Relaxed structures from a DFT study of Sn on Ga's site next to Zn on Ga's site in Ga2O3 (C2/m)

They can include metastable forms and reference structures, such as a clean host or a free molecule. Learned potentials proposed many of the starting structures, and made any amorphous part.

A periodic cell (Ga66O102SnZn, charge +2, net moment 2 μB), relaxed in HSE06:
170
Lattice="-3.3664 -4.563 -11.2802 -1.3865 -12.168 5.6401 -10.8923 6.084 -5.6401" pbc="T T T"
Ga -13.582 1.513 -15.246
O -13.093 -4.553 -13.498
O -13.092 -1.505 -13.487
O -13.077 1.54 -13.482
Ga -10.201 -3.069 -12.943
Ga -10.271 -0.078 -12.943
O -9.207 -4.577 -12.653
O -9.218 -1.542 -12.655
Ga -13.435 -6.066 -12.355
Ga -13.416 -3.033 -12.334
Ga -13.449 0.012 -12.322
O -11.541 -6.08 -11.675
O -5.416 -4.571 -11.639
O -11.544 -3.039 -11.645
O -11.572 0 -11.644
O -13.579 -7.641 -10.887
O -7.469 -6.094 -10.922
O -13.589 -4.569 -10.929
O -7.462 -3.044 -10.923
O -13.596 -1.515 -10.915
Ga -11.691 -7.518 -10.335
Ga -5.582 -6.09 -10.225
Ga -11.72 -4.523 -10.234
Ga -5.573 -3.054 -10.233
Ga -11.713 -1.505 -10.229
Ga -11.782 1.544 -10.223
O -9.746 1.516 -10.142
O -9.815 -7.618 -9.86
O -3.666 -6.092 -9.9
O -9.809 -4.548 -9.921
O -9.794 -1.513 -9.93
O -9.846 -10.648 -9.831
Ga -8.808 -9.144 -9.664
Ga -8.826 -6.064 -9.666
Ga -8.81 -3.034 -9.633
Ga -8.787 -0.016 -9.644
O -12.026 -12.165 -9.081
O -11.981 -9.146 -9.091
O -5.935 -7.614 -9.062
O -12.052 -6.066 -9.107
O -5.919 -4.569 -9.074
O -12.056 -3.018 -9.071
O -5.908 -1.534 -9.071
O -12.011 0.025 -9.076
O -12.033 3.037 -9.026
O -8.386 -9.211 -7.863
O -8.331 -6.013 -7.885
O -8.349 -3.008 -7.859
O -8.366 0.027 -7.873
O -8.378 -12.185 -7.843
Ga -5.447 -13.693 -7.299
Ga -5.405 -10.649 -7.305
Ga -5.386 -7.605 -7.318
Ga -11.645 -6.04 -7.32
Ga -5.467 -4.56 -7.3
Ga -11.598 -3.019 -7.293
Ga -5.456 -1.524 -7.295
Ga -11.59 0.013 -7.289
Ga -11.591 3.047 -7.258
Zn -11.704 -9.104 -7.17
O -4.447 -12.179 -7.002
O -4.431 -9.127 -7.009
O -10.641 -7.542 -7.041
O -4.458 -6.067 -7.012
O -10.608 -4.545 -7.021
O -4.474 -3.046 -7.004
O -10.602 -1.506 -7.011
O -10.588 1.528 -7.029
O -10.602 4.571 -6.992
O -10.605 -10.716 -6.831
Ga -8.682 -13.725 -6.686
Sn -8.7 -7.594 -6.676
Ga -8.702 -4.483 -6.689
Ga -2.578 -3.037 -6.661
Ga -8.693 -1.492 -6.7
Ga -8.687 1.52 -6.681
Ga -8.579 -10.725 -6.644
O -6.79 -13.691 -6.004
O -6.751 -10.641 -5.997
O -6.747 -7.611 -6.012
O -12.949 -6.076 -5.996
O -6.814 -4.568 -6.002
O -6.81 -1.513 -6.013
O -6.799 1.523 -6.009
O -13.049 -9.127 -5.883
O -8.81 -12.18 -5.273
O -8.824 -9.151 -5.26
O -2.756 -4.587 -5.264
O -8.858 -3.036 -5.279
O -2.745 -1.495 -5.264
O -8.852 0.009 -5.293
O -8.842 3.054 -5.281
O -8.849 -6.067 -5.243
Ga -6.923 -12.2 -4.57
Ga -13.131 -7.611 -4.569
Ga -6.934 -6.057 -4.559
Ga -6.97 -3.032 -4.601
Ga -6.966 -0.002 -4.6
Ga -6.958 3.01 -4.593
Ga -6.894 -9.154 -4.548
O -5.048 -15.215 -4.268
O -5.022 -12.174 -4.266
O -5.009 -9.135 -4.263
O -11.177 -7.608 -4.293
O -5.048 -6.096 -4.253
O -11.187 -4.553 -4.269
O -5.067 -3.039 -4.26
O -11.183 -1.515 -4.263
O -5.064 0.008 -4.267
O -11.18 1.529 -4.275
Ga -4.058 -13.7 -3.967
Ga -4.021 -10.66 -3.974
Ga -10.202 -9.121 -3.981
Ga -4.032 -7.606 -3.974
Ga -4.085 -4.56 -3.968
Ga -10.199 -3.034 -3.973
Ga -4.083 -1.514 -3.977
Ga -10.193 0.006 -3.991
Ga -10.187 3.044 -3.98
Ga -10.231 -6.073 -3.949
O -7.285 -7.612 -3.45
O -7.28 -10.663 -3.431
O -7.3 -4.555 -3.427
O -7.313 -1.521 -3.447
O -7.313 1.513 -3.433
O -3.566 -13.708 -2.2
O -3.577 -10.657 -2.199
O -9.754 -9.14 -2.222
O -3.594 -7.605 -2.197
O -9.739 -6.088 -2.187
O -3.61 -4.568 -2.199
O -9.734 -3.045 -2.196
O -3.6 -1.529 -2.209
O -3.592 1.51 -2.212
Ga -6.827 -10.658 -1.65
Ga -6.816 -7.616 -1.677
Ga -6.829 -4.563 -1.662
Ga -6.823 -1.526 -1.69
O -5.843 -12.178 -1.376
O -5.841 -9.134 -1.379
O -11.987 -4.566 -1.363
O -5.86 -6.089 -1.336
O -5.853 -3.044 -1.343
Ga -10.092 -7.62 -1.057
Ga -3.929 -3.043 -1.055
Ga -3.926 -0.01 -1.057
Ga -3.936 -12.174 -1.035
Ga -3.927 -9.134 -1.045
Ga -3.929 -6.09 -1.045
Ga -10.086 -4.559 -1.038
O -2.047 -9.114 -0.356
O -8.182 -7.623 -0.393
O -2.043 -6.077 -0.358
O -8.166 -4.568 -0.353
O -2.052 -3.046 -0.343
O -4.101 -10.638 0.365
O -4.107 -7.591 0.373
O -10.224 -6.069 0.395
O -4.1 -4.571 0.363
Ga -8.334 -6.167 0.929
Ga -2.215 -10.644 1.05
Ga -2.206 -7.604 1.053
Ga -2.202 -4.567 1.051
O -6.438 -9.13 1.365
Ga -5.444 -10.651 1.655
Ga -5.448 -7.618 1.656
O -2.531 -12.168 2.212
O -2.547 -9.122 2.21
O -2.542 -6.082 2.215
Ga -2.092 -12.165 3.99

A periodic cell (Ga66O102SnZn, charge +1, net moment 1 μB), relaxed in HSE06:
170
Lattice="-3.3664 -4.563 -11.2802 -1.3865 -12.168 5.6401 -10.8923 6.084 -5.6401" pbc="T T T"
Ga -13.582 1.498 -15.306
O -13.1 -4.569 -13.498
O -13.1 -1.543 -13.494
O -13.087 1.48 -13.519
Ga -10.207 -3.044 -12.939
Ga -10.195 0.001 -12.948
O -9.216 -4.562 -12.652
O -9.216 -1.532 -12.661
Ga -13.446 -6.077 -12.354
Ga -13.439 -3.061 -12.332
Ga -13.439 -0.065 -12.32
O -11.55 -6.078 -11.67
O -5.409 -4.567 -11.639
O -11.554 -3.044 -11.643
O -11.559 0.009 -11.649
O -13.581 -7.631 -10.901
O -7.475 -6.09 -10.908
O -13.602 -4.571 -10.925
O -7.468 -3.05 -10.916
O -13.605 -1.524 -10.919
Ga -11.68 -7.527 -10.321
Ga -5.584 -6.096 -10.233
Ga -11.717 -4.539 -10.225
Ga -5.581 -3.042 -10.244
Ga -11.705 -1.515 -10.236
Ga -11.685 1.518 -10.177
O -9.809 -7.613 -9.891
O -3.662 -6.102 -9.915
O -9.804 -4.564 -9.91
O -9.798 -1.521 -9.913
O -9.782 1.519 -9.899
Ga -8.792 -9.123 -9.604
Ga -8.811 -6.079 -9.604
Ga -8.812 -3.044 -9.618
Ga -8.794 -0.008 -9.628
O -12.049 -12.172 -9.092
O -11.994 -9.124 -9.073
O -5.907 -7.61 -9.068
O -12.05 -6.077 -9.092
O -5.911 -4.568 -9.091
O -12.062 -3.027 -9.076
O -5.912 -1.519 -9.088
O -12.053 0 -9.068
O -12.068 3.045 -9.032
O -8.295 -12.19 -7.854
O -8.316 -9.124 -7.844
O -8.296 -6.055 -7.85
O -8.346 -3.038 -7.844
O -8.341 -0.007 -7.849
Ga -5.451 -10.654 -7.299
Ga -5.446 -7.615 -7.296
Ga -11.584 -6.083 -7.308
Ga -5.512 -4.6 -7.316
Ga -11.599 -3.032 -7.301
Ga -5.508 -1.487 -7.315
Ga -11.594 0.004 -7.289
Ga -11.589 3.045 -7.267
Zn -11.475 -9.123 -7.12
O -4.462 -12.178 -7.005
O -10.527 -10.731 -7.011
O -4.458 -9.135 -7.009
O -10.526 -7.515 -7.007
O -4.459 -6.081 -7.019
O -10.61 -4.546 -7.019
O -4.541 -3.043 -7.038
O -10.608 -1.515 -7.01
O -10.599 1.522 -7.007
O -10.598 4.57 -6.998
Ga -8.689 -13.69 -6.689
Ga -8.669 -10.661 -6.7
Ga -8.666 -7.589 -6.698
Ga -8.703 -4.557 -6.683
Ga -8.701 -1.521 -6.689
Ga -8.684 1.512 -6.695
Sn -2.566 -3.041 -6.646
O -6.787 -13.705 -5.999
O -6.791 -10.653 -6.002
O -6.789 -7.598 -6.003
O -12.945 -6.091 -6.008
O -6.803 -4.555 -5.994
O -6.809 -1.513 -6
O -6.795 1.52 -6.004
O -12.955 -9.124 -5.883
O -8.833 -12.191 -5.274
O -8.835 -9.127 -5.28
O -8.834 -6.06 -5.266
O -8.854 -3.037 -5.275
O -2.743 -1.483 -5.25
O -8.854 0.002 -5.282
O -8.846 3.047 -5.285
O -2.743 -4.595 -5.249
Ga -6.965 -12.163 -4.601
Ga -6.961 -9.126 -4.599
Ga -6.966 -6.083 -4.592
Ga -6.968 -3.042 -4.599
Ga -6.971 0.003 -4.596
Ga -6.963 3.022 -4.586
Ga -13.071 -7.598 -4.539
O -5.048 -12.153 -4.276
O -5.045 -9.119 -4.272
O -11.168 -7.611 -4.251
O -5.054 -6.09 -4.266
O -11.182 -4.57 -4.267
O -5.04 -3.035 -4.287
O -11.186 -1.526 -4.268
O -5.056 0.017 -4.269
O -11.184 1.516 -4.274
O -5.044 -15.213 -4.238
Ga -4.078 -13.671 -4.027
Ga -4.055 -10.634 -3.989
Ga -10.168 -9.132 -3.987
Ga -4.056 -7.604 -3.977
Ga -10.182 -6.085 -3.986
Ga -10.2 -3.046 -3.983
Ga -10.2 -0.005 -3.992
Ga -10.189 3.028 -3.99
Ga -4.097 -4.569 -3.94
Ga -4.096 -1.501 -3.94
O -7.294 -10.646 -3.434
O -7.302 -7.605 -3.439
O -7.283 -4.557 -3.431
O -7.29 -1.522 -3.442
O -7.312 1.515 -3.432
O -3.582 -13.647 -2.24
O -3.594 -10.623 -2.214
O -9.726 -9.137 -2.209
O -3.599 -7.591 -2.204
O -9.736 -6.087 -2.201
O -3.607 -4.558 -2.186
O -9.739 -3.046 -2.204
O -3.605 -1.517 -2.187
O -3.591 1.517 -2.203
Ga -6.837 -10.642 -1.661
Ga -6.821 -7.608 -1.678
Ga -6.828 -4.562 -1.661
Ga -6.825 -1.516 -1.675
O -5.846 -12.171 -1.379
O -5.844 -9.126 -1.37
O -5.851 -6.084 -1.358
O -11.988 -4.564 -1.351
O -5.851 -3.038 -1.361
Ga -10.073 -7.624 -1.074
Ga -10.071 -4.567 -1.057
Ga -3.933 -12.099 -1.039
Ga -3.933 -9.103 -1.045
Ga -3.935 -6.081 -1.031
Ga -3.938 -3.038 -1.025
Ga -3.94 0.007 -1.034
O -2.05 -9.121 -0.363
O -8.179 -7.612 -0.389
O -2.047 -6.081 -0.357
O -8.171 -4.562 -0.36
O -2.049 -3.041 -0.348
O -4.1 -10.64 0.364
O -4.103 -7.597 0.368
O -10.213 -6.058 0.381
O -4.099 -4.562 0.373
Ga -2.198 -10.644 1.041
Ga -8.312 -6.161 0.96
Ga -2.208 -7.606 1.051
Ga -2.206 -4.567 1.058
O -6.435 -9.119 1.368
O -6.441 -6.071 1.388
Ga -5.445 -10.636 1.666
Ga -5.442 -7.603 1.673
O -2.541 -12.163 2.211
O -2.537 -9.133 2.2
O -2.539 -6.089 2.208
Ga -2.087 -12.164 3.987
Ga -2.092 -9.132 3.974

A periodic cell (Ga66O102SnZn), relaxed in HSE06:
170
Lattice="-3.3664 -4.563 -11.2802 -1.3865 -12.168 5.6401 -10.8923 6.084 -5.6401" pbc="T T T"
Ga -13.546 1.518 -15.255
O -13.098 -4.568 -13.488
O -13.105 -1.521 -13.484
O -13.083 1.528 -13.481
Ga -10.204 -3.048 -12.941
Ga -10.21 -0.006 -12.948
O -9.222 -1.528 -12.656
O -9.222 -4.573 -12.649
Ga -13.452 -6.085 -12.333
Ga -13.435 -3.046 -12.33
Ga -13.424 0.004 -12.324
O -11.555 -6.088 -11.65
O -5.404 -4.577 -11.64
O -11.554 -3.047 -11.647
O -11.553 -0.008 -11.638
O -13.612 -7.605 -10.925
O -7.461 -6.09 -10.924
O -13.608 -4.565 -10.923
O -7.461 -3.071 -10.916
O -13.601 -1.521 -10.919
Ga -11.727 -7.601 -10.252
Ga -11.71 -10.66 -10.239
Ga -5.559 -6.079 -10.241
Ga -11.724 -4.551 -10.248
Ga -5.564 -3.042 -10.234
Ga -11.715 -1.516 -10.234
Ga -11.703 1.519 -10.233
O -9.812 -7.598 -9.905
O -3.645 -6.083 -9.907
O -9.812 -4.548 -9.918
O -9.811 -1.521 -9.904
O -9.787 1.516 -9.913
Ga -8.822 -9.133 -9.674
Ga -8.828 -6.067 -9.673
Ga -8.81 -3.031 -9.635
Ga -8.795 -0.011 -9.63
O -12.066 -12.181 -9.088
O -12.078 -9.123 -9.11
O -5.895 -7.594 -9.078
O -12.07 -6.073 -9.095
O -5.904 -4.567 -9.075
O -12.063 -3.038 -9.078
O -5.887 -1.536 -9.065
O -12.055 0.005 -9.073
O -12.038 3.041 -9.072
O -8.273 -12.295 -7.899
O -8.283 -9.094 -7.934
O -8.368 -6.011 -7.882
O -8.355 -3.015 -7.855
O -8.359 0.009 -7.844
Ga -5.457 -13.692 -7.301
Ga -5.467 -10.649 -7.279
Ga -11.668 -9.161 -7.33
Ga -5.386 -7.6 -7.321
Ga -11.653 -6.049 -7.321
Ga -5.449 -4.56 -7.303
Ga -11.602 -3.03 -7.305
Ga -5.45 -1.522 -7.296
Ga -11.594 0.005 -7.299
Ga -11.589 3.044 -7.295
O -4.466 -12.172 -7.019
O -10.669 -10.639 -7.043
O -4.448 -9.133 -7.015
O -10.691 -7.604 -7.048
O -4.441 -6.067 -7.01
O -10.614 -4.56 -7.02
O -4.463 -3.043 -6.997
O -10.607 -1.517 -7.011
O -10.603 1.523 -7.009
O -10.598 4.564 -7.017
Ga -8.681 -13.699 -6.687
Zn -8.684 -10.727 -6.738
Sn -8.699 -7.614 -6.678
Ga -8.699 -4.493 -6.686
Ga -2.557 -3.04 -6.677
Ga -8.693 -1.496 -6.69
Ga -8.691 1.523 -6.685
O -6.776 -13.723 -5.992
O -12.957 -9.115 -5.991
O -6.735 -7.568 -6.011
O -12.951 -6.075 -5.999
O -6.802 -4.563 -6.009
O -6.8 -1.523 -6.003
O -6.805 1.515 -5.998
O -6.734 -10.636 -5.931
O -8.856 -6.053 -5.265
O -2.702 -4.557 -5.275
O -8.856 -3.038 -5.28
O -2.718 -1.515 -5.267
O -8.855 -0.002 -5.276
O -8.85 3.039 -5.279
O -8.831 -12.274 -5.239
O -8.831 -9.049 -5.202
Ga -6.967 -12.173 -4.599
Ga -6.932 -9.171 -4.558
Ga -13.108 -7.605 -4.589
Ga -6.913 -6.064 -4.568
Ga -6.954 -3.033 -4.599
Ga -6.965 0.001 -4.591
Ga -6.964 3.033 -4.592
O -5.033 -15.221 -4.263
O -11.183 -7.6 -4.29
O -5.017 -6.075 -4.269
O -11.184 -4.559 -4.282
O -5.044 -3.043 -4.266
O -11.185 -1.518 -4.276
O -5.055 -0.002 -4.265
O -11.181 1.525 -4.269
O -5.042 -12.175 -4.25
O -5.026 -9.124 -4.25
Ga -4.057 -13.694 -3.974
Ga -4.053 -10.657 -3.977
Ga -10.212 -9.127 -3.957
Ga -4.039 -7.605 -3.975
Ga -10.22 -6.077 -3.959
Ga -4.036 -4.552 -3.979
Ga -10.204 -3.037 -3.98
Ga -4.064 -1.517 -3.976
Ga -10.2 0.002 -3.979
Ga -10.187 3.042 -3.98
O -7.314 -10.661 -3.405
O -7.254 -7.596 -3.443
O -7.291 -4.555 -3.439
O -7.303 -1.525 -3.439
O -7.31 1.513 -3.432
O -3.594 -13.689 -2.197
O -3.592 -10.651 -2.199
O -9.74 -9.121 -2.194
O -3.586 -7.602 -2.202
O -9.729 -6.084 -2.204
O -3.584 -4.561 -2.207
O -9.736 -3.044 -2.21
O -3.594 -1.527 -2.206
O -3.599 1.492 -2.202
Ga -6.829 -7.602 -1.658
Ga -6.836 -4.56 -1.661
Ga -6.845 -1.525 -1.666
Ga -6.839 -10.649 -1.64
O -5.853 -12.17 -1.353
O -5.846 -9.127 -1.376
O -5.843 -6.077 -1.376
O -11.984 -4.567 -1.379
O -5.849 -3.041 -1.368
Ga -3.927 -3.045 -1.054
Ga -3.948 -12.166 -1.038
Ga -3.933 -9.125 -1.045
Ga -10.073 -7.603 -1.037
Ga -3.926 -6.085 -1.048
Ga -10.077 -4.561 -1.045
Ga -3.935 -0.007 -1.046
O -2.046 -9.127 -0.366
O -8.181 -7.604 -0.373
O -2.041 -6.079 -0.359
O -8.182 -4.562 -0.372
O -2.039 -3.039 -0.362
O -4.091 -4.559 0.344
O -4.104 -10.644 0.371
O -4.095 -7.603 0.354
O -10.234 -6.089 0.356
Ga -2.213 -10.644 1.047
Ga -2.212 -7.601 1.056
Ga -2.204 -4.563 1.052
O -6.445 -9.143 1.344
O -6.43 -6.102 1.364
Ga -5.449 -10.65 1.669
Ga -5.439 -7.633 1.658
O -2.534 -12.168 2.206
O -2.521 -9.132 2.199
O -2.533 -6.078 2.213
Ga -2.085 -12.168 3.984

A periodic cell (Ga66O102SnZn, charge +2, net moment 2 μB), relaxed in DD-r2SCAN (26.5% exact exchange):
170
Lattice="-3.3153 -4.5262 -11.2031 -1.3831 -12.0698 5.6015 -10.7797 6.0349 -5.6015" pbc="T T T"
Ga -13.423 1.5 -15.141
O -12.937 -4.517 -13.404
O -12.926 -1.488 -13.392
O -12.916 1.529 -13.389
Ga -10.086 -3.051 -12.856
Ga -10.189 -0.105 -12.879
O -9.095 -4.544 -12.567
O -9.112 -1.53 -12.577
Ga -13.283 -6.018 -12.268
Ga -13.261 -3.006 -12.248
Ga -13.298 0.016 -12.229
O -11.407 -6.029 -11.591
O -5.343 -4.534 -11.553
O -11.41 -3.014 -11.561
O -11.433 0.003 -11.559
O -13.444 -4.532 -10.857
O -7.378 -3.017 -10.851
O -13.434 -7.579 -10.815
O -7.383 -6.045 -10.849
O -13.448 -1.503 -10.844
Ga -11.562 -7.455 -10.267
Ga -5.514 -6.042 -10.152
Ga -11.592 -4.487 -10.164
Ga -5.506 -3.029 -10.162
Ga -11.585 -1.494 -10.154
Ga -11.632 1.533 -10.135
O -9.657 1.506 -10.03
O -9.688 -1.499 -9.857
O -9.708 -7.559 -9.787
O -3.616 -6.044 -9.826
O -9.7 -4.51 -9.849
O -9.745 -10.565 -9.744
Ga -8.705 -9.073 -9.597
Ga -8.722 -6.015 -9.598
Ga -8.705 -3.006 -9.564
Ga -8.699 -0.001 -9.574
O -11.92 -12.075 -9.037
O -11.869 -9.073 -9.035
O -5.873 -7.553 -8.995
O -11.931 -6.018 -9.045
O -5.856 -4.532 -9.01
O -11.936 -2.996 -9.006
O -5.847 -1.522 -9.008
O -11.904 0.018 -9.008
O -11.928 3.018 -8.955
O -8.269 -12.09 -7.791
O -8.279 -9.139 -7.812
O -8.234 -5.966 -7.829
O -8.249 -2.986 -7.803
O -8.261 0.022 -7.816
Ga -5.334 -10.563 -7.255
Ga -5.325 -7.543 -7.265
Ga -11.533 -5.989 -7.271
Ga -5.391 -13.582 -7.248
Ga -5.407 -4.523 -7.25
Ga -11.481 -2.995 -7.242
Ga -5.396 -1.514 -7.245
Ga -11.475 0.01 -7.237
Ga -11.476 3.023 -7.205
Zn -11.611 -9.012 -7.126
O -4.388 -12.084 -6.954
O -4.369 -9.051 -6.962
O -10.532 -7.481 -7.001
O -4.399 -6.018 -6.965
O -10.494 -4.51 -6.974
O -4.416 -3.022 -6.959
O -10.487 -1.495 -6.963
O -10.479 1.515 -6.976
O -10.487 -10.631 -6.899
O -10.489 4.534 -6.945
Ga -8.597 -1.481 -6.653
Ga -8.591 -13.611 -6.638
Ga -8.461 -10.64 -6.603
Sn -8.607 -7.536 -6.631
Ga -8.607 -4.449 -6.641
Ga -2.539 -3.015 -6.607
Ga -8.594 1.506 -6.639
O -6.717 -13.577 -5.956
O -6.662 -10.555 -5.95
O -6.671 -7.554 -5.965
O -6.736 -4.534 -5.956
O -6.73 -1.504 -5.966
O -6.721 1.507 -5.965
O -12.814 -6.027 -5.948
O -12.913 -9.054 -5.83
O -8.761 0.007 -5.258
O -8.754 3.025 -5.251
O -8.733 -12.07 -5.247
O -8.744 -9.09 -5.236
O -8.759 -6.019 -5.211
O -2.715 -4.551 -5.229
O -8.766 -3.013 -5.245
O -2.713 -1.482 -5.231
Ga -6.896 -3.009 -4.57
Ga -6.894 -0.005 -4.569
Ga -6.886 2.978 -4.573
Ga -6.855 -12.102 -4.537
Ga -6.823 -9.082 -4.517
Ga -13.001 -7.549 -4.531
Ga -6.861 -6.009 -4.53
O -11.067 -7.548 -4.258
O -4.996 -15.092 -4.233
O -4.97 -12.076 -4.23
O -4.954 -9.062 -4.229
O -4.992 -6.048 -4.219
O -11.076 -4.517 -4.235
O -5.011 -3.018 -4.227
O -11.072 -1.503 -4.228
O -5.01 0.006 -4.234
O -11.069 1.517 -4.235
Ga -10.084 0.006 -3.962
Ga -4.007 -13.589 -3.938
Ga -3.971 -10.575 -3.945
Ga -10.108 -9.06 -3.949
Ga -3.979 -7.545 -3.945
Ga -10.122 -6.026 -3.922
Ga -4.027 -4.525 -3.939
Ga -10.09 -3.01 -3.944
Ga -4.032 -1.504 -3.947
Ga -10.075 3.019 -3.95
O -7.214 -10.578 -3.409
O -7.22 -7.553 -3.429
O -7.232 -4.52 -3.403
O -7.245 -1.511 -3.422
O -7.245 1.499 -3.41
O -3.512 -13.602 -2.184
O -3.529 -10.574 -2.183
O -9.645 -9.064 -2.205
O -3.549 -7.545 -2.179
O -9.635 -6.039 -2.172
O -3.565 -4.533 -2.181
O -9.627 -3.022 -2.18
O -3.555 -1.517 -2.191
O -3.549 1.499 -2.195
Ga -6.753 -7.558 -1.67
Ga -6.766 -4.529 -1.652
Ga -6.758 -1.517 -1.679
Ga -6.764 -10.575 -1.641
O -5.782 -12.082 -1.371
O -5.781 -9.063 -1.373
O -11.872 -4.528 -1.354
O -5.802 -6.043 -1.324
O -5.793 -3.023 -1.334
Ga -9.993 -7.561 -1.053
Ga -3.895 -12.079 -1.026
Ga -3.887 -9.063 -1.036
Ga -3.888 -6.043 -1.035
Ga -9.989 -4.523 -1.031
Ga -3.888 -3.02 -1.045
Ga -3.885 -0.01 -1.046
O -8.101 -7.565 -0.391
O -2.025 -9.041 -0.348
O -2.021 -6.029 -0.347
O -8.084 -4.534 -0.346
O -2.031 -3.022 -0.331
O -4.066 -10.552 0.36
O -4.072 -7.53 0.368
O -10.133 -6.02 0.386
O -4.065 -4.537 0.358
Ga -8.258 -6.122 0.912
Ga -2.197 -10.557 1.045
Ga -2.189 -7.543 1.047
Ga -2.185 -4.53 1.047
O -6.383 -9.058 1.359
Ga -5.391 -10.567 1.646
Ga -5.394 -7.559 1.646
O -2.522 -12.067 2.2
O -2.536 -9.048 2.197
O -2.529 -6.033 2.205
Ga -2.084 -12.066 3.964

A periodic cell (Ga66O102SnZn, charge +1, net moment 1 μB), relaxed in DD-r2SCAN (26.5% exact exchange):
170
Lattice="-3.3153 -4.5262 -11.2031 -1.3831 -12.0698 5.6015 -10.7797 6.0349 -5.6015" pbc="T T T"
Ga -13.425 1.484 -15.203
O -12.945 -4.532 -13.406
O -12.945 -1.53 -13.402
O -12.931 1.468 -13.431
Ga -10.092 -3.018 -12.851
Ga -10.081 0.003 -12.859
O -9.104 -4.523 -12.568
O -9.104 -1.518 -12.577
Ga -13.295 -6.028 -12.268
Ga -13.288 -3.036 -12.247
Ga -13.289 -0.064 -12.236
O -11.418 -6.026 -11.586
O -5.335 -4.53 -11.555
O -11.422 -3.018 -11.559
O -11.427 0.01 -11.565
O -13.456 -4.534 -10.854
O -13.436 -7.568 -10.83
O -7.388 -6.041 -10.836
O -7.381 -3.024 -10.845
O -13.46 -1.512 -10.847
Ga -11.553 -7.463 -10.25
Ga -5.516 -6.047 -10.164
Ga -11.59 -4.502 -10.155
Ga -5.511 -3.017 -10.174
Ga -11.578 -1.503 -10.166
Ga -11.56 1.504 -10.108
O -9.702 -7.552 -9.817
O -3.613 -6.056 -9.846
O -9.696 -4.527 -9.838
O -9.689 -1.508 -9.841
O -9.674 1.507 -9.828
Ga -8.707 -3.019 -9.551
Ga -8.689 -0.007 -9.562
Ga -8.687 -9.049 -9.535
Ga -8.706 -6.031 -9.535
O -11.928 -12.074 -9.028
O -11.868 -9.05 -9.004
O -5.844 -7.548 -9.005
O -11.929 -6.028 -9.029
O -5.847 -4.531 -9.03
O -11.94 -3.002 -9.013
O -5.847 -1.506 -9.026
O -11.932 0 -9.005
O -11.949 3.021 -8.97
O -8.191 -12.092 -7.799
O -8.212 -9.05 -7.789
O -8.192 -6.005 -7.795
O -8.244 -3.013 -7.79
O -8.24 -0.007 -7.795
Ga -11.467 -6.034 -7.258
Ga -5.455 -4.563 -7.267
Ga -11.481 -3.008 -7.251
Ga -5.451 -1.475 -7.265
Ga -5.39 -10.568 -7.249
Ga -5.386 -7.553 -7.247
Ga -11.477 0.004 -7.239
Ga -11.472 3.02 -7.218
Zn -11.348 -9.048 -7.054
O -4.406 -12.08 -6.959
O -10.409 -10.648 -6.966
O -4.401 -9.061 -6.963
O -10.407 -7.449 -6.962
O -4.402 -6.03 -6.975
O -10.494 -4.509 -6.974
O -4.487 -3.019 -6.994
O -10.493 -1.503 -6.965
O -10.485 1.509 -6.963
O -10.484 4.534 -6.953
Ga -8.57 -10.574 -6.653
Ga -8.567 -7.526 -6.65
Ga -8.593 -13.579 -6.642
Ga -8.607 -4.52 -6.635
Sn -2.528 -3.016 -6.605
Ga -8.605 -1.508 -6.641
Ga -8.589 1.5 -6.648
O -6.709 -13.595 -5.953
O -6.711 -10.566 -5.956
O -6.709 -7.536 -5.956
O -12.81 -6.042 -5.963
O -6.732 -1.5 -5.953
O -6.717 1.507 -5.959
O -6.725 -4.517 -5.946
O -12.821 -9.05 -5.838
O -8.755 3.023 -5.252
O -8.741 -12.093 -5.24
O -8.744 -9.052 -5.247
O -8.742 -6.01 -5.232
O -2.71 -4.559 -5.218
O -8.764 -3.013 -5.242
O -2.71 -1.47 -5.22
O -8.764 0.002 -5.249
Ga -6.892 -12.064 -4.569
Ga -6.887 -9.052 -4.567
Ga -6.892 -6.033 -4.558
Ga -6.894 -3.017 -4.567
Ga -6.897 0.004 -4.564
Ga -6.89 2.997 -4.555
Ga -12.942 -7.536 -4.508
O -4.984 -3.009 -4.254
O -4.991 -15.09 -4.206
O -4.995 -12.053 -4.244
O -4.991 -9.045 -4.239
O -11.057 -7.55 -4.219
O -4.999 -6.04 -4.233
O -11.07 -4.534 -4.235
O -11.075 -1.514 -4.236
O -5.002 0.019 -4.237
O -11.073 1.503 -4.242
Ga -4.03 -13.558 -4.002
Ga -4.004 -10.547 -3.96
Ga -10.059 -9.059 -3.958
Ga -10.073 -6.037 -3.958
Ga -10.091 -3.022 -3.955
Ga -10.091 -0.005 -3.964
Ga -10.08 3.002 -3.962
Ga -4.004 -7.542 -3.949
Ga -4.044 -4.532 -3.913
Ga -4.043 -1.487 -3.913
O -7.227 -10.559 -3.409
O -7.234 -7.544 -3.414
O -7.214 -4.519 -3.405
O -7.222 -1.509 -3.417
O -7.244 1.503 -3.408
O -3.535 -13.536 -2.229
O -3.547 -10.537 -2.198
O -9.622 -9.063 -2.193
O -3.553 -7.53 -2.188
O -9.631 -6.038 -2.186
O -3.562 -4.521 -2.171
O -9.633 -3.022 -2.189
O -3.558 -1.505 -2.172
O -3.544 1.505 -2.188
Ga -6.758 -7.547 -1.666
Ga -6.762 -1.503 -1.663
Ga -6.773 -10.556 -1.649
Ga -6.765 -4.525 -1.647
O -5.786 -12.075 -1.373
O -5.783 -9.053 -1.363
O -5.791 -3.013 -1.353
O -5.792 -6.036 -1.349
O -11.87 -4.526 -1.344
Ga -9.974 -7.562 -1.065
Ga -3.892 -12.002 -1.032
Ga -3.892 -9.03 -1.036
Ga -3.895 -6.032 -1.022
Ga -9.972 -4.53 -1.049
Ga -3.897 -3.013 -1.018
Ga -3.898 0.007 -1.026
O -2.026 -9.048 -0.357
O -8.098 -7.552 -0.382
O -2.024 -6.032 -0.351
O -8.09 -4.525 -0.349
O -2.027 -3.017 -0.342
O -4.063 -10.553 0.358
O -4.067 -7.536 0.363
O -10.119 -6.011 0.375
O -4.064 -4.525 0.368
Ga -2.18 -10.558 1.033
Ga -2.19 -7.544 1.044
Ga -8.237 -6.114 0.953
Ga -2.189 -4.53 1.05
O -6.378 -9.043 1.363
O -6.386 -6.02 1.385
Ga -5.39 -10.548 1.656
Ga -5.388 -7.54 1.664
O -2.529 -12.064 2.196
O -2.524 -9.06 2.185
O -2.525 -6.039 2.194
Ga -2.084 -9.058 3.946
Ga -2.079 -12.065 3.959
